1. DyCu4In (F-43m), negative charge carriers (e⁻): r2SCAN + spin-orbit coupling (remark: The undoped crystal's own electrons and holes change the coefficient by 10 μV/K or more up to 10²⁰ per cm³ at 300 K, up to 10²⁰ at 600 K and up to 10²⁰ at 900 K, and the second set's often at heavier doping and lower temperature too. Those values, of which some even have their sign reversed, hang on the overlap, and on giving electrons and holes the same relaxation time. r2SCAN can close a real gap. In the DFT code and without spin-orbit coupling, HSE06 gives these bands no gap) Seebeck coefficient (1e+18 cm⁻³ doping, 600 K) 13 μV/K, Seebeck coefficient (1e+19 cm⁻³ doping, 600 K) 10 μV/K, Seebeck coefficient (1e+20 cm⁻³ doping, 600 K) -15 μV/K, Seebeck coefficient (1e+21 cm⁻³ doping, 600 K) -53 μV/K
2. ordered Hf0.8Ti0.2C (I4/m): r²SCAN Δa/a0 in percent at a ΔV/V0 of 1% 0.33, percent change in lattice parameter c per 1% change in volume 0.34
3. MgSb2O6 (P42/mnm): HSE06 optical dielectric constant 3.68, refr. index 1.92, birefringence Δn 0.083, R (below Eg) 0.099, electronic polarizability 11.4 Å³ per formula unit; vs experiment: refractive index = 1.885 (bystromite, at 589 nm)
4. Ca2Mg2GeSi (P4mm), electrons: HSE06 + spin-orbit coupling maximum power factor per unit relaxation time (PF/τ) at 300 K 12 ×10¹⁰ W/(m K² s), maximum power factor per unit relaxation time (PF/τ) at 600 K 37 ×10¹⁰ W/(m K² s), maximum power factor per unit relaxation time (PF/τ) at 900 K 73 ×10¹⁰ W/(m K² s)
5. AgSO3F (P2_1): r²SCAN (remark: without LO-TO splitting) maximum zone-center phonon frequency (no LO-TO splitting) 1309 cm^-1
6. Ge2TeS2 (Cc), at 300 K: r2SCAN+rVV10 κph 0.70 W m-1 K-1, κL (isotopically pure) 0.70 W m-1 K-1, lattice thermal conductivity κL for 100 nm grains 0.57 W m-1 K-1, phonon thermal diffusivity Dph 0.59 mm²/s, ρc_v 1.18 MJ/(m³ K), heat-capacity-weighted phonon–phonon linewidth in per cent of frequency 3.0
7. SrZnB2O5 (C2): r²SCAN electron Fröhlich parameter αe 2.71, binding energy of the electron polaron 148 meV, m*_pol (electron) 0.88 m₀, average LO phonon energy 53 meV
8. Sr5P8 (C2/m), at 300 K: r2SCAN+rVV10 a-axis phonon thermal conductivity κph 2.8 W m-1 K-1, κL along b 2.8 W m-1 K-1, κ_lat (c axis) 2.9 W m-1 K-1
9. EuSnSbO6 (P312), at 600 K: r²SCAN phonon thermal conductivity in the a direction inside one 100 nm grain 3.9 W m-1 K-1, lattice thermal conductivity along the b axis within a single 100 nm grain 3.9 W m-1 K-1, κL along c in a single 100 nm grain 3.0 W m-1 K-1
10. AgCd2AlS4 (I-42m), p-type conduction: r2SCAN + spin-orbit coupling maximum power factor per unit relaxation time (PF/τ) at 300 K 29 ×10¹⁰ W/(m K² s), maximum power factor per unit relaxation time (PF/τ) at 600 K 41 ×10¹⁰ W/(m K² s), maximum power factor per unit relaxation time (PF/τ) at 900 K 44 ×10¹⁰ W/(m K² s)
11. La5Mo2O12 (P1), at 600 K: r2SCAN+U a-axis phonon thermal conductivity κph 2.2 W m-1 K-1, κL along b 2.6 W m-1 K-1, κ_lat (c axis) 2.2 W m-1 K-1
12. Mn(SeO3)2 (P2_1/c), at 600 K: r2SCAN+U κph 5.4 W m-1 K-1, κL (isotopically pure) 5.4 W m-1 K-1, lattice thermal conductivity κL for 100 nm grains 3.9 W m-1 K-1, phonon thermal diffusivity Dph 2.0 mm²/s, ρc_v 2.69 MJ/(m³ K), heat-capacity-weighted phonon–phonon linewidth in per cent of frequency 2.6